Simulation summary

RbKPbSnBr2Cl4 [P2_1/m, monoclinic], (100) surface plane by r2SCAN+rVV10 => E_surf 0.22 J/m²
Ru3IrGaGe3 [R3, rhombohedral], (10-14) surface plane by DFT-r2SCAN => E_surf 1.93 J/m²
NaAg2Te2 [P-3m1, trigonal] by DFT-r2SCAN => heat of formation -0.38 eV/atom
Zn16Sn16As8P23N [P2, monoclinic] by r2SCANh => magnetic moment per atom 0.00 μB/atom
W2OsGa [P4/nmm, tetragonal], (001) surface plane by DFT-r2SCAN => electron work function 3.45 eV
Mo6Ni3GaN2 [C2, monoclinic], neutral missing nitrogen atom, N-rich by DFT-r2SCAN => defect formation enthalpy ΔHf 1.31 eV
CuSe2O7 [C2/c, monoclinic] by r2SCAN+U+rVV10 => maximum atomic magnetic moment μ_max 0.76 Bohr magnetons, magnetisation μ0M 0.00 T, energetic preference for ferromagnetism over the lowest-lying alternative ordering -2 meV per magnetic atom
Ba2LaTaO6 [P21/c] by DFT-r2SCAN => magnetic moment per atom 0.00 μB/atom
ordered HfRu2Sn0.5Si0.5 [P4/mmm, tetragonal], (112) surface plane by DFT-r2SCAN => electron work function 4.28 eV
Na5TlO4 [Pbca, orthorhombic] by DD-r2SCANH with spin-orbit coupling => computed band gap 3.85 eV
ordered Sc0.2Al0.8N [R3m, rhombohedral], neutral missing nitrogen atom by DFT-r2SCAN => net moment change per monovacancy (ΔM_vac) 1 Bohr magnetons
barium hexafluoroiridate(IV) [R-3, rhombohedral] by DFT-r2SCAN => G 25 GPa, elastic modulus 63 GPa
Fe2Al2N [P-4m2, tetragonal], (110) surface plane by DFT-r2SCAN => E_surf 1.63 J/m²
Ag14In6Ga7IrO28 [P-3, trigonal] by HSEsol => computed band gap 1.25 eV
dysprosium aluminate [Pnma, orthorhombic] by DFT-r2SCAN (remark: 4f moments left out) => magnetic moment per atom 0.00 μB/atom
TaVO5 [P21/c] by r2SCAN+U+rVV10 => G 38 GPa, elastic modulus 85 GPa
NaNiSi2O6 [C2/c] by DFT-r2SCAN => V/N 10.5 Å³/atom
Li3Pt5 [P-6m2, hexagonal] by r2SCAN+rVV10 => V/N 14.0 Å³/atom
Ga27AsN26 [I-4m2, tetragonal] by DFT-r2SCAN => V/N 11.7 Å³/atom
TaW2Mo [Pmma], (111) surface by DFT-r2SCAN => electron work function 4.48 eV
CaUSb2 [R-3m, rhombohedral], (10-14) surface plane by DFT-r2SCAN => electron work function 4.20 eV
PuOTe [P4/nmm, tetragonal] by DFT-r2SCAN => magnetic moment per atom 0.00 μB/atom
Li3TlGa2O6 [Pc, monoclinic] by DFT-HSE06 => computed band gap 2.67 eV
Tl2Ti5O11 [C2/m, monoclinic] by r2SCAN+U+rVV10 => calculated density 5.49 g/cc, signed distance to the hull of all other phases (positive above) 26 meV atom⁻¹